- hydroxylated wurtzite ZnO(0001) surface with 5.6 OH per nm² in bridge sites, surface Zn atom (bonded to 4 O; 1.3 Å below the adsorbate-free surface's top heavy atom; one of 2 alike) beside the adsorbed product of the step O-SnMe3* + H2O → O-SnMe2(OH)* + CH4 (earlier: SnMe4 binds at O-H and loses Me as CH4), adsorbed at a surface density of 0.92 × 10¹⁴ per cm²: r²SCAN ΔSCF on r²SCAN+rVV10 geometries (remark: its lab check passed, but had no case like this; the slab has an unscreened polarization field; the slab's own field lowers the top's lines by roughly 0.2 eV against the substrate's; its calibration, in a metal, may not carry over; the product may have lower forms) core-level Zn 2p3/2 binding energy (from the vacuum level of the adsorbate-free surface, calibrated to one measured line) 1024.48 eV